DFT results

Compound, Space group, Case, Functional, Remark, Result
N in place of one Nb atom 0.7 Å below the Si-terminated NbSi2(10-12) surface, -, N relaxes off the site, rev-vdW-DF2, "metastable, as a structure with a displaced host atom lies lower", signed vertical distance of N above the clean slab's top atoms -1.09 Å; N displacement from the ideal lattice site 1.47 Å; N–Si nearest-neighbour distance 1.74 Å; Bader charge on N -2.15 e; maximal displacement magnitude among host atoms 0.84 Å
InP, F-43m, "Bi_P at the (111) intrinsic stacking fault, charge state 0", HSE06 on r2SCAN geometries (VASP), not checked against measurements, "segregation energy at the site closest to the fault plane (negative = bound) -0.004 eV; ΔE_seg (most favorable site near the fault, negative = segregation favored) -0.006 eV"
alpha-Al2O3, R-3c, "Au interstitial (Au_i), spin state with total moment 1 μB for defect charge 0 and 0 μB for defect charge -1", HISS, one charge is never the lowest (negative U); one vibration describes it poorly; such values missed their lab check, "mean number of phonons emitted (Huang–Rhys factor) on relaxing in charge state 0 from the charge -1 geometry 66; effective phonon energy at charge 0, 0/-1 configuration coordinate 24 meV; mean number of phonons emitted (Huang–Rhys factor) on relaxing in charge state -1 from the charge 0 geometry 38; effective phonon energy at charge -1, 0/-1 configuration coordinate 36 meV; free-to-bound emission linewidth at 0 K (electron capture in charge state 0) 0.52 eV; free-to-bound emission linewidth at 0 K (hole capture in charge state -1) 0.59 eV"
amorphous In-Ga-Zn-O (In:Ga:Zn = 4:1:1), -, "In atom (bonded to 5 O at 2.10 to 2.13 Å), quenched sample no. 2, free of defects", HSE06 on r2SCAN geometries, "such values missed their lab check, which had only other elements; a learned potential made the glass", C_Q(¹¹⁵In) -147 MHz
gas-phase reaction RhCp(CO)2 + H2 → RhH(CO)2 + CpH, -, -, transition-state theory on ωB97M(2)//PBE0-D3(BJ), not checked against measurements; the saddle lies below the separated products; oxidative addition wasn't searched, decadic logarithm of the rate per molecule (s⁻¹) at T = 200 °C with 100 Pa of the co-reactant -14.2; decadic logarithm of the rate per molecule (s⁻¹) at T = 300 °C with 100 Pa of the co-reactant -11.1; decadic logarithm of the rate per molecule (s⁻¹) at T = 400 °C with 100 Pa of the co-reactant -8.8
the gas-phase reaction RhCl(PF3)2 → RhCl(PF3) + PF3, -, -, r2SCAN-D4//PBE0-D3(BJ), not checked against measurements; spin-orbit coupling is treated only roughly; a ground state's spin is unsure, BDE_298 225.5 kJ mol⁻¹
amorphous Si3N4 with 4.3 NH2 and 4.3 NH per nm², -, "reaction N-H* + Hf(NMe2)4 → N-Hf(NMe2)3* + HNMe2 (Hf(NMe2)4 = tetrakis(dimethylamido)hafnium) at a full inhibitor layer of trichloro(propyl)silane (bound by Si(nPr)Cl3 + H* → SiC3H7Cl2* + HCl; 2.6 per nm²), less one molecule per cell,, 1.16 nm² cell", ωB97M-V//r2SCAN+rVV10, not checked against measurements; its edge-sharing tetrahedra may be unusually reactive; one patch of a glass that a learned potential made; the slab has a lower form, "TS energy relative to separated reactants 0.31 eV; transition-state energy relative to the adsorbed state 1.03 eV; increase in TS energy caused by the inhibitor, relative to the uninhibited surface, each at its best site 1.30 eV; ΔEr for forming the adsorbed products from the non-interacting reactants -0.27 eV; reaction energy between isolated reactants and isolated products -0.10 eV"
amorphous Ta2O5 with 4.7 OH/nm², -, "reaction O-H* + MoOCl4 → O-MoCl4(OH)*, at a gas pressure of 10 Pa, in a 1.27 nm² simulation cell", transition-state theory on optB88-vdW//r2SCAN+rVV10, r2SCAN+rVV10 missed its lab check on sticking probabilities; includes a surface proton's move; one patch of a glass that a learned potential made; the slab has a lower form; with estimated vibrations, log10(k/s⁻¹) from the adsorbed state at 250 °C 5.8
CdTe, F-43m, "slip by 1/6[11-2] on the (111) plane, slip between the narrowly spaced planes (glide set), 10×10²⁰ conduction electrons per cubic centimetre", DFT-r2SCAN, -, slip vector magnitude 2.677 Å
"free-standing Hf0.5Zr0.5O2 slab (parent phase: polar orthorhombic Pca21, orientation: (001), cation layers: 6)", -, "polar axis along c, alternating Hf/Zr layers, uptake of 2 HCl per 26 Å² on each face, face polarity labels taken from the as-cut slab", PBEsol on r2SCAN+rVV10 geometries, not checked against measurements, parent-crystal ΔE vs. bulk monoclinic (P21/c) 55.8 meV per cation
bare TiN(100), -, "reaction [C2H6N]* + Ru(EtCp)2 → EtCp* + [C2H6N]Ru(EtCp) (Ru(EtCp)2 = bis(ethylcyclopentadienyl)ruthenium) at a full inhibitor layer of bis(dimethylamino)dimethylsilane (bound by SiMe2(NMe2)2 → SiC4H12N* + C2H6N*; 1.1 per nm²), less one molecule per cell,, 1.78 nm² cell, gas at 10 Pa", transition-state theory on rev-vdW-DF2//r2SCAN+rVV10, "not checked against measurements; from a constrained structure, not a true saddle; with estimated vibrations", log10(k/s⁻¹) from the adsorbed state at 250 °C -11.8
the reaction CH3CN* → CH2CN* + H* on Co(0001), -, -, optB88-vdW//rev-vdW-DF2, not checked against measurements, reaction energy with each species adsorbed separately 0.45 eV
removal of C2H4 from gaseous AlF3(C2H4) to leave AlF3, -, -, r2SCAN-D4//ωB97X-D3(BJ), not checked against measurements, bond dissociation energy at 0 K 0.76 eV
pristine Ru(0001), -, "reaction Ru(C6H6)(chd) → C12H13Ru* + H* (by C-H scission; Ru(C6H6)(chd) = (benzene)(1,3-cyclohexadiene)ruthenium) at a full inhibitor layer of aniline (bound by aniline → C6H6N* + ½ H2; 1.9 per nm²), at a gas pressure of 10 Pa, in a 1.57 nm² simulation cell", transition-state theory on optB88-vdW//r2SCAN+rVV10, not checked against measurements; a spectator ligand has slipped on or left its metal; an unconfirmed saddle; the top may be a constrained point on the way into the layer; with estimated vibrations, Arrhenius activation energy referenced to the adsorbed state at 250 °C 0.79 eV; log10(k/s⁻¹) from the adsorbed state at 250 °C 5.3; log10(k_rev/s⁻¹) at 250 °C 11.5; log10 of the reaction probability per impingement at T = 250 °C -3.1
anatase TiO2, I41/amd, "Al on Ti's site next to F on O's site, charge 0, atom: F with 1 Al at 1.91 Å, 2 Ti at 2.09 to 2.26 Å and 1 O at 2.42 Å, part of the defect", PBEsol ΔSCF on r2SCAN geometries, "such values missed their lab check, which had only other elements", F 1s core-level binding energy shift relative to substitutional F on the O site in charge state +1 0.03 eV
gas-phase reaction BH2(OiPr) → BH + iPrOH, -, -, CCSD(T)//PBE0-D3(BJ), not checked against measurements, "heat of reaction at 298 K (ΔH, negative if exothermic) 482.8 kJ mol⁻¹"